Calculated properties

crystal	symmetry	method	result
Ta7V7MoO37(TeO3)	Cm	r2SCAN	highest vibration at Γ, without the longitudinal shift 1063 cm⁻¹
zinc pyroarsenate	C2/c	GLLB-SC	computed excess of the least direct gap over the band gap in GLLB-SC 0.00 eV
BaPd6O8	Fm-3m	r2SCAN	density 6.45 g/cm³; energy above competing phases 115 meV/atom; cohesive energy 4.12 eV/atom; states at Fermi level 0.39 per eV per atom
Lu9V6C14	C2/m	r2SCAN	bulk modulus 176 GPa